{"formula": "O2I", "sg": "P2_1/c, monoclinic", "case": "point defect V_I⁰ (4-fold site), periodic cell with 24 atoms", "xc": "mTASK", "calculated electronic gap between occupied and empty levels [eV]": 1.252}
{"formula": "C11b Ti2Pd", "case": "(101) face, 8.8-Å-thick slab", "xc": "PBEsol", "density of states within about 0.2 eV of the Fermi energy [states/eV per atom]": 1.096}
{"formula": "YRu2CP", "sg": "Cmcm, orthorhombic", "case": "(100) face, 7.5-Å-thick slab", "xc": "HSE03", "remark": "doubtful: it includes the strain energy of another functional's geometry", "surface formation energy [J/m²]": 2.23}
{"formula": "Fr5AuBr4", "sg": "I4/mmm", "case": "(100) surface, 5.2 Å film", "xc": "r2SCAN", "IP [eV]": 4.67}
{"formula": "CuAuSn", "sg": "F-43m", "xc": "PBEsol", "elastic modulus C44 [GPa]": 20.37, "Poisson's ratio (Hill)": 0.416, "longitudinal sound speed in the polycrystalline material [km s⁻¹]": 3.423, "polycrystalline shear wave velocity [km s⁻¹]": 1.301, "elastic Debye temperature θD [K]": 165.8}
{"formula": "Mg4Au3In", "sg": "R-3m, rhombohedral", "case": "point defect Mn_Mg (next to 5 Au, 3 In and 6 Mg), x_Mn = 25%", "xc": "LDA", "density of states within about 0.4 eV of the Fermi energy [states/eV per atom]": 0.410, "DOS spin polarization near EF [%]": -21.80, "net spin magnetization integrated over the cell [μB]": 3.606, "largest single-site spin moment (m_max) [μB]": 3.516}
{"formula": "Ti2WGe2", "sg": "P4/mbm, tetragonal", "case": "(101) face, 12.3-Å-thick slab", "xc": "r2SCAN+SOC", "remark": "doubtful: it includes the strain energy of another functional's geometry", "surface formation energy [J/m²]": 2.21}
{"formula": "Na3Ca3InP4", "sg": "P63mc", "xc": "HSE06", "calculated maximum gap around the Fermi energy [eV]": 1.662, "calculated electronic gap between occupied and empty levels [eV]": 1.662}
{"formula": "MnFe6CoB4", "sg": "Cmm2, orthorhombic", "case": "point defect C_i⁰, 36-atom supercell, referenced to the pure elements", "xc": "r2SCAN+rVV10", "remark": "doubtful: it includes the strain energy of another functional's geometry", "defect formation enthalpy ΔHf [eV]": 2.92}
{"formula": "MnSb2O6", "sg": "P-31m, trigonal", "case": "(11-20) face, 10.4-Å-thick slab", "xc": "HSE06", "net magnetization [μ_B/atom]": 0.56}
{"formula": "B2 RuSi", "case": "point defect Pb_Ru, x_Pb = 6.25%", "xc": "SCAN+rVV10", "density of states within about 0.4 eV of the Fermi energy [states/eV per atom]": 0.281}
{"formula": "Mn9SiGe2", "sg": "P-3m1, trigonal", "xc": "r2SCAN", "Poisson's ratio (Hill)": 0.208, "longitudinal sound speed in the polycrystalline material [km s⁻¹]": 5.658, "polycrystalline shear wave velocity [km s⁻¹]": 3.436, "elastic Debye temperature θD [K]": 477.6}
{"formula": "Mg2Nb16C9", "sg": "C2/m, monoclinic", "case": "intermediate defect pair", "xc": "PBEsol", "density of states within about 0.4 eV of the Fermi energy [states/eV per atom]": 0.535, "E(pair) − E(isolated defects) [eV]": -0.208}
{"formula": "ordered Zr0.75Ti0.25S2", "sg": "R-3m, rhombohedral", "xc": "MACE-MPA-0+D3(BJ) (machine-learned potential)", "volume [Å^3/atom]": 21.9}
{"formula": "SnGe5N8", "sg": "I-4", "case": "neutral Ge vacancy (site 2 of 2), 28-atom cell", "xc": "PBEsol", "remark": "doubtful", "calculated maximum gap around the Fermi energy [eV]": 0.916}
{"formula": "In2PAs", "sg": "P3m1", "case": "Te substituting for P (site 3 of 4), 1 in 12", "xc": "optB88-vdW", "remark": "doubtful: it includes the strain energy of another functional's geometry", "energy of substitution [eV]": 0.46}
{"formula": "AuSn4Sb3", "sg": "Pmn21", "case": "(010) surface, 8.0 Å film", "xc": "PBEsol", "surface formation energy [J/m²]": 0.36}
{"formula": "Pd7Ag6", "sg": "R-3m", "case": "neutral Ag vacancy (8-fold site), 52-atom cell", "xc": "r2SCAN", "density of states within about 0.4 eV of the Fermi energy [states/eV per atom]": 0.573}
{"formula": "InAl3N4", "sg": "R3m", "case": "(11-20) surface, 8.0 Å film", "xc": "SCAN", "E_vac − E_CBM [eV]": 3.80}
{"formula": "YI3", "sg": "R-3, rhombohedral", "xc": "HSE06+D3", "calculated E_gap [eV]": 3.95}
{"formula": "IrAl3", "sg": "P6_3/mmc, hexagonal", "case": "point defect Co_Ir, x_Co = 12.5%", "xc": "PBEsol", "density of states within about 0.4 eV of the Fermi energy [states/eV per atom]": 0.226}
{"formula": "CuBS2", "sg": "I-42d, tetragonal", "case": "point defect Se_B, on 1 of 10 sublattice sites", "xc": "r2SCAN", "length of lattice vector a [angstrom]": 5.014, "lattice parameter c [angstrom]": 9.344, "volume change per atom [%]": 4.414}
{"formula": "Pb3SnSe4", "sg": "P4/mmm, tetragonal", "case": "(110) face, 9.1-Å-thick slab", "xc": "HISS", "E_vac − E_CBM [eV]": 3.59}
{"formula": "La2PdN2", "sg": "I4/mmm, tetragonal", "xc": "SevenNet-l3i5 (machine-learned potential)", "bulk modulus B0 [GPa]": 116}